First-principles data

Formula & Symmetry & Theory & Result \\
\hline
CaMgNi3B & P6/mmm & DFT-r2SCAN & absolute value of the nuclear quadrupole coupling constant of nickel 5.02 MHz; highest nuclear quadrupole resonance frequency of nickel 2.54 MHz; electric field gradient V$_{zz}$ at B -0.29 ×10²¹ V/m²; EFG asymmetry parameter η at the B site 0.00; absolute value of the nuclear quadrupole coupling constant of boron 0.282 MHz; highest nuclear quadrupole resonance frequency of boron 0.141 MHz \\
Mg4GeSi & P4/mmm & DFT-r2SCAN & absolute value of the nuclear quadrupole coupling constant of germanium 1.09 MHz; highest nuclear quadrupole resonance frequency of germanium 0.182 MHz; electric field gradient V$_{zz}$ at Si -0.083 ×10²¹ V/m²; EFG asymmetry parameter η at the Si site 0.00 \\
tetragonal Au6 Cu1 Ga1 & I4/mmm & DFT-r2SCAN & absolute value of the nuclear quadrupole coupling constant of gallium 2.88 MHz; highest nuclear quadrupole resonance frequency of gallium 1.44 MHz \\
BaNiSn3 & Pmn21 & DFT-r2SCAN & absolute value of the nuclear quadrupole coupling constant of nickel 11.3 MHz; highest nuclear quadrupole resonance frequency of nickel 5.82 MHz \\